{"formula": "bare Ru(0001)", "case": "band of the bend of CH bonded to two C and Co (mixed with the C-C stretch of CH bonded to two C and Co; the highest in wavenumber of 6 such; 2 modes per cell) at the reacting site after the step CoCp(CO)2 → Co(C5H5)(CO)* + CO*, 1.0 nm² cell", "xc": "DFT-PBEsol", "remark": "not checked against measurements; the product may have lower forms", "infrared intensity (per cell, field normal to the surface) [km/mol]": 0.3}
{"formula": "α-cristobalite SiO2(101) with 4.9 single silanols per nm²", "case": "band of the C-C stretch of CH3 bonded to C (mixed with the rock of CH3 bonded to C; the higher in wavenumber of 2 such; 3 modes per cell) at the reacting site after the step O-H* + Hf(OiPr)4 → O-Hf(OiPr)3* + iPrOH, 1.6 nm² cell", "xc": "DFT-PBEsol", "remark": "not checked against measurements; another conformer than in r2SCAN+rVV10; the product may have lower forms", "infrared intensity (per cell, field normal to the surface) [km/mol]": 11}
{"formula": "otherwise hydrogen-terminated Si(110) surface", "case": "band of the bend of SiH bonded to Ge and two Si (2 modes per cell) beside the reacting site before the step SiH4(g) → SiH3* + H* (at two bonded surface atoms (bare Ge and bare Ge)), 1.3 nm² supercell", "xc": "DFT-PBEsol", "remark": "not checked against measurements", "infrared intensity (per cell, field normal to the surface) [km/mol]": 0.9}
{"formula": "β-Si3N4(0001) with 6.0 NH2 and 6.0 NH per nm²", "case": "band of the antisymmetric Si-N stretch of NH bonded to two Si (one mode per cell) at the reacting site after the step N-H* + SiH3(NiPr2) → N-SiH3* + HNiPr2, 1.5 nm² cell", "xc": "DFT-PBEsol", "remark": "not checked against measurements; the product may have lower forms", "infrared intensity (per cell, field normal to the surface) [km/mol]": 110}